At the r²SCAN level, an isolated Si solute atom in hR24-tungsten triboride shows a heat of solution of Si on B's site of 2.76 eV, a heat of solution of Si on B's site at saturation of 2.80 eV, a change of volume by one atom of Si on B's site of 8.8 Å³ and a binding energy of Si on B's site with a vacancy of 2.24 eV.